According to r2SCAN+rVV10, the ligand transfer F* + Al(C2H5)3 → C2H5* + AlF(C2H5)2, which hands C2H5 to a top Hf atom (originally bonded to 6 F) on HfF4 surface with (100) orientation (cell area 1.52 nm²) has a C-Hf distance at the transition state (a bond that the reaction forms) of 2.21 Å, a Al-F distance at the transition state (a bond that the reaction forms) of 1.76 Å, a Al-C distance at the transition state (a bond that the reaction breaks) of 2.89 Å, a F-Hf distance at the transition state (a bond that the reaction breaks) of 2.15 Å and a lower bound on the transition state's imaginary frequency of 80 cm-1.